DFT-PBE predicts that LiZrIr2 (Fm-3m) (at 2 GPa) has an electronic DOS in a window of about ±0.2 eV centered on the Fermi energy of 0.480 states/eV per atom and an average vF of 6.856 10⁵ m/s.